First-principles data

crystal; symmetry; system; theory; remark; result; observed
Ir₅Co; P4/nmm; -; r2SCAN; -; "crystallographic density Dx 20.47 g/cm^3; formation energy with respect to competing phases 16 meV per atom; E_coh per atom 6.71 eV/atom; DOS at the Fermi level 0.76 per eV per atom"; -
Mn₂WB₂; P4/m; -; r2SCAN; -; volume per atom 9.9 Å3/atom; -
Li2MgZrO4; I-4m2; -; r2SCAN; -; E_f -2.96 eV/atom; -
MnAgF₆; P1̄; -; PBE; -; "largest atomic magnetic moment 2.20 μB; spontaneous magnetization 0.21 T; ferromagnetic stabilization energy relative to the lowest competing magnetic order 27 meV per magnetic atom"; -
AgMn(PO4)2; C2/m; -; r²SCAN+U; -; volume per atom 11.5 Å3/atom; -
AgNi₃As₂Se₂; P3̄m1; spin-unpolarized; r2SCAN; -; E_f -0.24 eV/atom; -
SnMn₄Te₂; I4/mmm; -; r²SCAN+rVV10; -; "largest atomic magnetic moment 4.20 μB; spontaneous magnetization 0.00 T; ferromagnetic stabilization energy relative to the lowest competing magnetic order -287.8 meV per magnetic atom"; -
ReLaRa₂O₆; Fm3̄m; -; HSE06; -; "crystallographic density Dx 8.91 g/cm^3; formation energy with respect to competing phases -20 meV per atom"; -
CsCl-type RuSi; Pm3̄m; -; PBE; -; "crystallographic density Dx 8.47 g/cm^3; formation energy with respect to competing phases 6 meV per atom; E_coh per atom 6.29 eV/atom; DOS at the Fermi level 0.14 per eV per atom"; density 8.5 g/cm³ (β, B2)
Th₂C₂Br; C2/m; -; r²SCAN+rVV10; -; "crystallographic density Dx 9.16 g/cm^3; formation energy with respect to competing phases 14 meV per atom; E_coh per atom 6.83 eV/atom; DOS at the Fermi level 0.17 per eV per atom"; -
Hf5Co4Te2; I4/mmm; -; r²SCAN+rVV10; the magnetic order is undecided; magnetization M 0.42 Bohr magnetons per atom; -
NiCsO₂; Cmce; -; r²SCAN+U; -; magnetization M 0.00 Bohr magnetons per atom; -
MnScP; P6̄2m; double counting: fixed, kelvin: 600; PBEsol+DMFT at 600 K with a fixed double counting, paramagnetic; -; "calculated paramagnetic-phase band gap from dynamical mean-field theory 0.0 eV; largest screened local moment along one axis from paramagnetic DMFT 2.2 μB; largest single-axis instantaneous local moment from dynamical mean-field theory 2.80 μB"; -
AlFeO₂; R3̄m; -; r²SCAN+U; -; "G 103 GPa; E 260 GPa"; -
Hf₃Ge₂O₁₀; P1̄; -; PBE; -; E_f -2.58 eV/atom; -
Al₄ZnCoHf; P4/mmm; -; r2SCAN; -; compression modulus 124 GPa; -
FeH2F5; C2/c; element: Fe; r²SCAN+U+V; -; "mean U_LR (r2SCAN) 4.59 eV; metal–ligand ⟨V⟩ (LR, r2SCAN) 0.96 eV"; -
TiMg₄Si₃O₁₂; P1; -; DD-r²SCANH; -; energy by which the lowest direct gap exceeds the band gap with the DD-r2SCANH functional 0.06 eV; -
Li2Mg3CuAs3; P3m1; -; r2SCAN; -; "crystallographic density Dx 3.66 g/cm^3; formation energy with respect to competing phases 31 meV per atom; E_coh per atom 3.02 eV/atom"; -
AuCsTeS₂; C2/c; -; r²SCAN+rVV10; -; volume per atom 31.2 Å3/atom; -
TaFeO₄; P4̄2₁m; -; r²SCAN+U; -; "largest atomic magnetic moment 4.00 μB; spontaneous magnetization 0.00 T; ferromagnetic stabilization energy relative to the lowest competing magnetic order -95 meV per magnetic atom"; TaFeO4 (P42/mnm): ordered moment 2.96 μB (for Fe, 77 K)
Al₂CO; Pna2₁; -; PBE; -; volume per atom 11.4 Å3/atom; -
CrRbCl₃; Cc; -; a study of an altermagnet's splitting in HSE06 (with r²SCAN+U's k-mesh correction); -; average altermagnetic spin splitting (HSE06) 0.082 eV; -
Fe4Ni5Si3; Imm2; -; r2SCAN; -; compression modulus 210 GPa; -
cubic Cs3Sb; Fm-3m; -; r2SCAN; -; E_f -0.53 eV/atom; -
MnBa₄O₄N; P4/nmm; -; r2SCAN; -; "crystallographic density Dx 6.05 g/cm^3; formation energy with respect to competing phases 0 meV per atom; E_coh per atom 5.08 eV/atom"; -
Al₃CuNi₂Lu₃; P6̄2m; -; r2SCAN; -; "crystallographic density Dx 8.41 g/cm^3; E_coh per atom 4.68 eV/atom; DOS at the Fermi level 0.59 per eV per atom"; -
Al₂Ni₉O₁₂; C2/m; -; r²SCAN+U; -; "largest atomic magnetic moment 1.65 μB; spontaneous magnetization 0.00 T; ferromagnetic stabilization energy relative to the lowest competing magnetic order -78 meV per magnetic atom"; -
Al₄Pt₄Y; R3̄m; -; r2SCAN; -; magnetization M 0.00 Bohr magnetons per atom; -
HgAgRb₂F₆; I4/m; -; r2SCAN; -; magnetization M 0.10 Bohr magnetons per atom; -
Au₂Hg₃S₄; P1̄; -; r²SCAN+rVV10; -; "crystallographic density Dx 8.01 g/cm^3; E_coh per atom 2.55 eV/atom"; -
CsMgI3; Pm-3m; -; HSE06; -; calculated smallest valence-to-conduction band separation at the same k-point 2.49 eV; CsMgI3 (CsNiCl3 type, P63/mmc): band gap 4.8 eV (approximate value)